Within GLLB-SC, half-Heusler TaFeSb (uniaxial [110] strain of -1.5%) (remark: doubtful) is found to have an effective mass of electrons of 0.37 mₑ.
Within GGA-PBEsol, SnGeSiO₆ (P2) is found to have an effective mass of electrons of 0.49 mₑ.
Within GGA-PBE, ordered Sc₀.₄In₀.₂Al₀.₄N (Immm) (uniaxial [100] strain of +3%) is found to have an effective mass of electrons of 0.67 mₑ.
Within LDA, SiGe₅ (P2₁) is found to have an effective mass of electrons of 0.12 mₑ.
Within GGA-PBE, LiCuO (Cmme) is found to have an effective mass of electrons of 0.53 mₑ.
In the lab, AgCl (Fm-3m) at ambient pressure shows an electron mass of 0.43 m_e (polaron mass, cyclotron resonance). B1 AgCl (at a pressure of 4 GPa) was studied in GFN1-xTB (tight binding), where its effective mass of electrons equals 0.67 mₑ.
ordered Sn₁.₅Ge₀.₅SiN₄ (Pm) (biaxially strained by +2% in the (001) plane) was studied in GGA-PBE, where its effective mass of electrons equals 0.21 mₑ.
Within rVV10, Pb4SSeTe2 (R3m) (+3% biaxial strain in the (0001) plane, other dimensions held) is found to have an effective mass of electrons of 0.13 mₑ.
Within LDA, ordered Sr₀.₅Ca₀.₅SnO₃ (Fm3̄m) is found to have an effective mass of electrons of 0.21 mₑ.
Within GGA-PBEsol, Sr3Ti2SnO9 (P4/mmm) (-2.4% uniaxial strain along [001]) is found to have an effective mass of electrons of 0.61 mₑ.
Within LDA, K₂BiAsSnS₆ (P3) (biaxially strained by +3% in the (0001) plane) is found to have an effective mass of electrons of 0.75 mₑ.
Within LDA, CdZnGe4O10 (Amm2) is found to have an effective mass of electrons of 0.21 mₑ.
Within GGA-PBEsol, Cs3Tl2Cl5 (P4/mmm) is found to have an effective mass of electrons of 0.45 mₑ.
Within GGA-PBEsol, ordered Mg₀.₂Zn₀.₈O (I4̄) (biaxially strained by +1% in the (001) plane) is found to have an effective mass of electrons of 0.19 mₑ.
Within LDA, ordered KCl₀.₅Br₀.₅ (P4mm) is found to have an effective mass of electrons of 0.34 mₑ.
ZrGeO₄ (Cmmm) was studied in GGA-PBE, where its effective mass of electrons equals 0.37 mₑ.
Within r²SCAN, GaSc3N4 (Pm) is found to have an effective mass of electrons of 0.63 mₑ.
Within GGA-PBE, GeSiN2O (Cc) (-1.5% biaxial strain in the (001) plane) is found to have an effective mass of electrons of 0.43 mₑ.
SrMg₂N₂ (P4mm) (uniaxial [100] strain of -1%) was studied in TPSS, where its effective mass of electrons equals 0.24 mₑ.
InAl7N8 (Cm) was studied in mBJ, where its effective mass of electrons equals 0.37 mₑ.
Within mBJ, Pb2HfTiO6 (P4/mmm) (remark: doubtful) is found to have an effective mass of electrons of 0.99 mₑ.
Within GGA-PBEsol, MgZnGe2O6 (C2/c) is found to have an effective mass of electrons of 0.31 mₑ.
Within GGA-PBE, ordered Cd₀.₅Zn₀.₅Te (R3m) (uniaxial [112̄0] strain of +2%) is found to have an effective mass of electrons of 0.06 mₑ.
InGaAsP (Cm) (-3% biaxial strain in the (010) plane, other dimensions held) was studied in WC, where its effective mass of electrons equals 0.06 mₑ.